Computed values

| formula | symmetry | case | theory | remark | result |
|---|---|---|---|---|---|
| Ti substituting for Si at the (101) twin boundary in MnP-type NiSi | - | one solute atom per 1.01 nm² | r2SCAN | not checked against measurements | minimum segregation energy over all sites, relative to a substitutional site in bulk NiSi (negative if bound) -1.03 eV |
| HfS2 (P-3m1) with As on 1.04% of the S sites (3.1×10²⁰ cm⁻³) | - | bulk layered crystal, periodic array of neutral dopants, at the undoped r2SCAN+rVV10 lattice, no spin-orbit coupling | LAK on r²SCAN+rVV10 geometries | not checked against measurements | net magnetic moment per dopant 1 μ_B; spin magnetic moment at the As site 0.30 μ_B; magnetic moment on the ligands of As 0.06 μ_B |
| oxygen interstitial (O_i) in a-In-Ga-Zn-O with In:Ga:Zn = 1:1:2 | - | at a site where it rests at charge 0 as a peroxide ion, with O bonded to In at 2.17 Å, Zn at 2.25 Å, In at 2.31 Å, and O bonded to Zn at 1.95 Å, In at 2.12 Å, Fermi level at the conduction band minimum, against ½O2 | HSE06 (relaxed in HSE06) | a learned potential made the glass; not checked against measurements, and a related check on crystals missed; one site in one model | E_f (q = -1) -0.02 eV |
| zircon-type hafnium orthosilicate | - | O vacancy neighboring a La-for-Hf substitution, charge +2, spin 1/2, about C1 symmetry, nucleus: Hf with 8 O at 2.04 to 2.29 Å, 2.1 Å from the atom with the most spin | HSE06 | the defect's images may have set the spin's place | N↑ − N↓ in the atom's Voronoi cell -0.013 electrons; s-projected spin magnetization within the atom's PAW sphere -0.001 electrons; site-projected net spin of p character (PAW sphere) -0.001 electrons; d contribution to the site's PAW-sphere spin magnetisation -0.012 electrons |
| hydroxylated monoclinic HfO2(-111), with 2.3 terminal OH, 2.3 bridging OH and 2.3 H2O per nm² | - | reaction O-H* + GaMe3 → O-GaMe2* + CH4 (first ligand exchange), 1.31 nm² cell | RPBE//r²SCAN+rVV10 | r2SCAN+rVV10 missed its lab check on barriers | energy of the transition state above the separated reactants 0.76 eV; reverse activation barrier measured from the adsorbed final state 1.92 eV |
| clean rutile SnO2(110) surface | - | ligand transfer O* + NbCl5 → O-NbCl4* + Cl*, which hands Cl to a top Sn atom (originally bonded to 5 O), 1.29 nm² cell | r²SCAN+rVV10 | sensitive to the slab's thickness | change in zero-point energy from the separated reactants to the product 0.03 eV |
| arsenic on the aluminum site near the interface of Al2O3 on cation-terminated In0.5Ga0.5As(001) | - | 3.2 Å into the amorphous Al2O3 from interface 1, the upper cation-terminated (001) face of In0.5Ga0.5As against Al2O3, at a site bonded to 4 O | HSE06 | one site in one model; one charge is only metastable; this method missed its lab check | defect transition level (+2/+1) above E_V of In0.5Ga0.5As 1.01 eV; E_C − E_t (+2/+1, In0.5Ga0.5As) -0.49 eV; (+2/+1) charge transition level above the a-Al2O3 VBM 3.23 eV; energy from the +2/+1 transition level up to the amorphous Al2O3 CBM 2.21 eV |
| F/a-SiO2 at 4.1 F atoms nm⁻² | - | N atom (bonded to 2 H and C, and to Si of the surface; donating an H bond to O) of intact adsorbed (3-aminopropyl)triethoxysilane, coverage 0.69 per nm² | r²SCAN ΔSCF on r²SCAN+rVV10 geometries | its lab check passed, but had no case like this; one small patch, and a learned potential made the glass; the surface is metastable, as it has a lower form | binding energy E_b of the nitrogen 1s level with respect to the vacuum level of the surface without adsorbates (calibrated to one measured line) 406.26 eV |
| amorphous Ga-Zn-O with Ga:Zn = 1:1 | - | O atom (bonded to 2 Ga and 1 Zn; 3.67 Å from the defect) at interstitial H (charge +1; as a hydroxyl; nearest metals Zn at 2.5 Å, Ga at 2.5 Å, Zn at 2.5 Å, Zn at 2.6 Å and Ga at 2.8 Å) | r2SCAN | not checked against measurements; a learned potential made the glass; includes a lasting rearrangement of the glass; without the cell's charged background, about 0.2 eV higher per unit of positive charge; with the core hole its sign may differ | initial-state chemical shift of the O 1s binding energy from its mean in the defect-free film 0.09 eV; initial-state O 1s core-level binding energy shift relative to the same atom in the defect-free structure 0.01 eV |
| an O vacancy with added Cl near the interface of amorphous Al2O3 on amorphous SiO2 | - | 1.2 Å into the amorphous Al2O3 from interface 1 | HISS | one site in one model; includes a wider rearrangement of the stack; the same calculation in HSE06 missed its lab check | (+1/-1) charge transition level above the a-Al2O3 VBM 5.32 eV |
| elementary step Mo((CH3)3CN)2Cl2* → Mo(CH3C(CH2)(CH3)N)((CH3)3CN)Cl2* + H* on an Al-precovered (14.3 nm⁻²) Mo(110) slab | - | 1.75 nm² cell | harmonic transition-state theory on r²SCAN+rVV10//rev-vdW-DF2 | the same calculation in rev-vdW-DF2 missed its lab check on clean surfaces' barriers; an adsorbed state may be short-lived; it may split as it lands; may be too fast, as any rise to the separated fragments isn't counted | log10 of the forward rate constant in s⁻¹ at 200 °C 4.6; log10 of the forward rate constant in s⁻¹ at 300 °C 6.1; log10 of the forward rate constant in s⁻¹ at 400 °C 7.1 |
| cubic indium(III) oxide | - | Ir-for-In substitution, on the In site with 6 O neighbours at a mean 2.18 Å, net spin 2 μB at charge +2 and 1 μB at charge +1 | r2SCAN | such values missed their lab check | relaxation energy in charge state +2, from the equilibrium geometry of charge state +1 0.58 eV; Huang-Rhys parameter for charge state +2, from the relaxed geometry of charge state +1 12; effective phonon energy at charge +2, +2/+1 configuration coordinate 39 meV; relaxation energy in charge state +1, from the equilibrium geometry of charge state +2 0.66 eV; Huang-Rhys parameter for charge state +1, from the relaxed geometry of charge state +2 14; effective phonon energy at charge +1, +2/+1 configuration coordinate 41 meV |
| β-Si3N4 (0001) surface without adsorbates | - | surface N atom (bonded to 2 Si, and to Si of the adsorbate; 0.2 Å below the adsorbate-free surface's top heavy atom) beside reacted SiH3(NiPr2) (split into C6H14NSi (on N and Si), H (on Si) and 2 × H (on N)), coverage 0.67 per nm² | PBEsol ΔSCF on r²SCAN+rVV10 geometries | its lab check passed, but had no case like this; the surface is metastable, as it has a lower form; other products may be lower | binding energy E_b of the nitrogen 1s level with respect to the vacuum level of the surface without adsorbates (calibrated to one measured line) 402.93 eV; ΔBE(N 1s) vs. the substrate peak 0.12 eV |
| ordered Hf0.5Zr0.5O2 | Pc | Si-for-Hf substitution neighboring a Si-for-Hf substitution, polar orthorhombic phase, Hf and Zr in alternate (001) planes, charge -1, spin 1/2, about C1 symmetry, nucleus: Si with 4 O at 1.66 to 1.70 Å, part of the defect, 3.55 Å from the atom with the most spin | PBEsol on HSE06 geometries | this charge is never the stable one; the isotropic part lacks core polarization | isotropic hyperfine interaction with the ²⁹Si nucleus 0.21 MHz; A_dip(²⁹Si) (A∥ = A_iso + 2A_dip) -0.28 MHz |
| polar orthorhombic (Pca21) Hf0.25Zr0.75O2 with Sc on 6.25% of the cation sites and compensating vacancies on 1.56% of the O sites | - | stress-free, one quasi-random Zr23Hf7Sc2O63 cell, uniform polarization reversal with oxygen crossing the cation planes, through Pbcm | PBEsol | the same calculation in r2SCAN+rVV10 missed its lab check; real films switch at far lower fields | intrinsic coercive field from the maximum slope of the switching path, forward 16.1 MV/cm; intrinsic coercive field for backward switching, from the steepest slope of the energy path 15.9 MV/cm |
| As2Se3 (amorphous) | - | reaction Se-Se + H2O → Se-OH + H-Se of one molecule with one Se-Se bond, at one 2.46 Å bond picked for a low transition state, with the attacked Se bonded to 1 As and 1 Se, and the leaving Se to 1 As and 1 Se at an angle of 80° to the bond | r²SCAN+rVV10 | a learned potential made the glass | zero-point vibrational energy correction for the pre-reactive complex with respect to the separated molecule and glass 0.06 eV; ZPE(TS) − ZPE(free gas) − ZPE(empty glass) -0.04 eV; zero-point contribution to the energy of reaction (referenced to the isolated molecule and pristine glass) -0.01 eV |
| the gas-phase dissociative ionization e⁻ + LaCl3(NMe3) → LaCl2(NMe3)⁺ + Cl + 2 e⁻ | - | - | B2GP-PLYP-D3(BJ)//ωB97X-D3(BJ) | not checked against measurements | thermochemical threshold at 0 K 10.63 eV |
| Ia-3 In2O3 containing 1.9×10²¹ I atoms/cm³ in place of 4.17% of the O atoms | - | periodic array of neutral dopants, at the undoped r2SCAN lattice, no spin-orbit coupling | r2SCAN | not checked against measurements | ratio of free-electron concentration to dopant concentration 1 |
| diamond cubic silicon | - | substitutional Se neighboring substitutional Pt, charge +1, spin 1/2, about C1 symmetry, nucleus: Se with 3 Si at 2.43 Å and 1 Pt at 2.52 Å, part of the defect, 2.52 Å from the atom with the most spin | DD-PBE0 on HSE06 geometries | sensitive to the k-mesh; rough, as it's sensitive to the k-mesh; the isotropic part lacks core polarization | selenium-77 isotropic hfcc -14.0 MHz; uniaxial hyperfine parameter (A∥ − A_iso)/2 of selenium-77 -2.79 MHz |
| 4H-silicon carbide | - | P-for-C substitution neighboring an Al-for-Si substitution, 4H polytype, charge 0, on the C site with 4 Si at 1.89 Å and the Si site with 4 C at 1.88 to 1.89 Å, atom: P with 3 Si at 2.13 Å and 1 Al at 2.23 Å, part of the defect | r2SCAN | - | P Bader charge q (ground state) -2.05 e |
| zinc-blende gallium(III) arsenide | - | S-for-As substitution neighboring a N-for-As substitution, charge 0, spin 1/2, about Cs symmetry, nucleus: Ga with 4 As at 2.45 to 2.47 Å, 4.36 Å from the atom with the most spin, mean of 2 alike | PBEsol on HSE06 geometries | this charge is never the stable one; probably depends on the cell's size; the isotropic part lacks core polarization | gallium-69 contact hyperfine constant 75.0 MHz; axial hyperfine coupling constant b of ⁶⁹Ga (with A∥ = a + 2b) 1.95 MHz |
| diamond (carbon) | - | substitutional Mn, charge +1, spin 1, about C3v symmetry | DD-PBE0 on HSE06 geometries | - | total net spin on carbon atoms -0.15 electrons; total net spin on manganese atoms 2.15 electrons |
| amorphous In-Ga-Zn oxide (In:Ga:Zn = 1:4:1) | - | O atom (bonded to 2 Ga and 1 Zn at 1.82 to 1.93 Å), defect-free, quenched sample 8 | r²SCAN with semicore states | such values missed their lab check; a learned potential made the glass | ¹⁷O C_Q 4.30 MHz |
| sapphire (aluminum oxide) | - | Ge-for-Al substitution neighboring a F-for-O substitution, charge +1, spin 1/2, about C1 symmetry, nucleus: O with 3 Al at 1.85 to 1.98 Å and 1 Ge at 2.13 Å, 2.13 Å from the atom with the most spin | PBEsol on HSE06 geometries | this charge is never the stable one | isotropic ¹⁷O HFCC -64.5 MHz; uniaxial hyperfine constant b of the oxygen-17 nucleus (A∥ = a + 2b) -14.5 MHz; ¹⁷O NQCC 2.33 MHz; N↑ − N↓ in the atom's Voronoi cell 0.092 electrons |